a free-standing (001) film of 6 cation layers cut from monoclinic (P21/c) Hf0.5Zr0.5O2, Hf and Zr in alternate planes, 2×1 cell, bare, doped with 1 Mg for Hf and 1 O vacancy per 53 Å² cell, dopants in the middle layers by r²SCAN+rVV10 (remark: not checked against measurements) -> solution energy of Mg taking up rock-salt MgO and giving off monoclinic HfO2 1.413 eV per Mg
a free-standing (100) film of 6 cation layers cut from polar orthorhombic (Pca21) HfO2, polar axis c, 1×2 cell, bare, doped with 1 Mg for Hf and 1 O vacancy per 51 Å² cell, dopants in the middle layers by LDA on r²SCAN+rVV10 geometries (remark: not checked against measurements; the doped film is only metastable; includes a rearrangement of a face) -> solution energy of Mg taking up rock-salt MgO and giving off monoclinic HfO2 1.533 eV per Mg, magnitude of the change in the vacuum-level step ΔE_vac due to doping 0.20 eV